According to r²SCAN, Rb2SrTaO3F3 [R3m] has a net magnetic moment μ of 0.00 μ_B/atom.